Calculated properties

rhombohedral CsLiLu2Se4 in R-3m, rhombohedral | an optimally tuned hybrid (PBE-based) | tuned percentage of short-range HF exchange 35.4 % | position variance ⟨r²⟩ − ⟨r⟩² of the tuning Wannier function 2.53 Å²
Li4Br3Cl in I-42m | an optimally tuned hybrid (PBE-based) | tuned percentage of short-range HF exchange 53.3 % | position variance ⟨r²⟩ − ⟨r⟩² of the tuning Wannier function 1.68 Å²
Ca2Mo3O8 in R3m | an optimally tuned hybrid (PBE-based) | tuned percentage of short-range HF exchange 16.5 % | position variance ⟨r²⟩ − ⟨r⟩² of the tuning Wannier function 5.27 Å²
trigonal BiSeI (bismuth selenoiodide) in P3m1, trigonal | an optimally tuned hybrid (PBE-based) | tuned percentage of short-range HF exchange 26.7 % | position variance ⟨r²⟩ − ⟨r⟩² of the tuning Wannier function 3.73 Å²
rhombohedral Cs2PbHgF6 in R-3, rhombohedral | an optimally tuned hybrid (PBE-based) | tuned percentage of short-range HF exchange 36.8 % | position variance ⟨r²⟩ − ⟨r⟩² of the tuning Wannier function 0.96 Å²
LiCaAs in Pnma | an optimally tuned hybrid (PBE-based) | tuned percentage of short-range HF exchange 30.6 % | position variance ⟨r²⟩ − ⟨r⟩² of the tuning Wannier function 3.28 Å²
rock-salt CsH in Fm-3m | an optimally tuned hybrid (PBE-based) | tuned percentage of short-range HF exchange 41.5 % | position variance ⟨r²⟩ − ⟨r⟩² of the tuning Wannier function 2.58 Å²
cubic perovskite rubidium magnesium fluoride | an optimally tuned hybrid (PBE-based) | tuned percentage of short-range HF exchange 45.1 % | position variance ⟨r²⟩ − ⟨r⟩² of the tuning Wannier function 0.85 Å²
defect chalcopyrite zinc indium selenide | an optimally tuned hybrid (PBE-based) | tuned percentage of short-range HF exchange 31.1 % | position variance ⟨r²⟩ − ⟨r⟩² of the tuning Wannier function 2.61 Å²
triclinic Sc2Hf5O13 in P1, triclinic | an optimally tuned hybrid (PBE-based) | tuned percentage of short-range HF exchange 26.7 % | position variance ⟨r²⟩ − ⟨r⟩² of the tuning Wannier function 1.07 Å²
cubic Rb2LiAlF6 in Fm-3m, cubic | an optimally tuned hybrid (PBE-based) | tuned percentage of short-range HF exchange 45.3 % | position variance ⟨r²⟩ − ⟨r⟩² of the tuning Wannier function 0.86 Å²
rhombohedral CaHfO3 (calcium hafnate) in R3c, rhombohedral | an optimally tuned hybrid (PBE-based) | tuned percentage of short-range HF exchange 27.8 % | position variance ⟨r²⟩ − ⟨r⟩² of the tuning Wannier function 1.13 Å²
tetragonal RbBF4 (rubidium tetrafluoroborate) in I4_1/amd, tetragonal | an optimally tuned hybrid (PBE-based) | tuned percentage of short-range HF exchange 49.0 % | position variance ⟨r²⟩ − ⟨r⟩² of the tuning Wannier function 1.27 Å²
hexagonal caesium cadmium bromide | an optimally tuned hybrid (PBE-based) | tuned percentage of short-range HF exchange 43.0 % | position variance ⟨r²⟩ − ⟨r⟩² of the tuning Wannier function 1.99 Å²
NaCl-type calcium selenide | an optimally tuned hybrid (PBE-based) | tuned percentage of short-range HF exchange 39.6 % | position variance ⟨r²⟩ − ⟨r⟩² of the tuning Wannier function 2.35 Å²
hexagonal LiBaAs in P6_3/mmc, hexagonal | an optimally tuned hybrid (PBE-based) | tuned percentage of short-range HF exchange 29.5 % | position variance ⟨r²⟩ − ⟨r⟩² of the tuning Wannier function 4.13 Å²
rhombohedral KScSe2 in R-3m, rhombohedral | an optimally tuned hybrid (PBE-based) | tuned percentage of short-range HF exchange 34.5 % | position variance ⟨r²⟩ − ⟨r⟩² of the tuning Wannier function 2.47 Å²
La2MgTiO6 in R-3 | an optimally tuned hybrid (PBE-based) | tuned percentage of short-range HF exchange 23.6 % | position variance ⟨r²⟩ − ⟨r⟩² of the tuning Wannier function 1.44 Å²
orthorhombic Rb2TiSe3 in Cmcm, orthorhombic | an optimally tuned hybrid (PBE-based) | tuned percentage of short-range HF exchange 33.0 % | position variance ⟨r²⟩ − ⟨r⟩² of the tuning Wannier function 2.51 Å²
cubic NaCaSb in F-43m, cubic | an optimally tuned hybrid (PBE-based) | tuned percentage of short-range HF exchange 42.8 % | position variance ⟨r²⟩ − ⟨r⟩² of the tuning Wannier function 3.58 Å²
orthorhombic ScOBr (scandium oxybromide) in Pmmn, orthorhombic | an optimally tuned hybrid (PBE-based) | tuned percentage of short-range HF exchange 46.3 % | position variance ⟨r²⟩ − ⟨r⟩² of the tuning Wannier function 1.73 Å²
triclinic Hg3Ga4Se9 in P1, triclinic | an optimally tuned hybrid (PBE-based) | tuned percentage of short-range HF exchange 29.2 % | position variance ⟨r²⟩ − ⟨r⟩² of the tuning Wannier function 2.73 Å²
trigonal Cs2HfF6 (cesium hexafluorohafnate) in P-3m1, trigonal | an optimally tuned hybrid (PBE-based) | tuned percentage of short-range HF exchange 42.6 % | position variance ⟨r²⟩ − ⟨r⟩² of the tuning Wannier function 1.18 Å²
tetragonal CdGeN2 (cadmium germanium nitride) in I-42d, tetragonal | an optimally tuned hybrid (PBE-based) | tuned percentage of short-range HF exchange 18.5 % | position variance ⟨r²⟩ − ⟨r⟩² of the tuning Wannier function 1.59 Å²